Calculated properties

CH3CHI adsorbed on Ir(111) precovered with 2.9 PF3 per nm², 1.03 nm² cell by rev-vdW-DF2 (remark: an adsorbed state may be short-lived) → shortest C–Ir bond length between adsorbate and surface 2.05 Å, shortest I–Ir bond length between adsorbate and surface 2.65 Å, intra-adsorbate C–H bond length 1.10 Å, C–C bond distance in the adsorbate 1.51 Å, intra-adsorbate C–I bond length 2.33 Å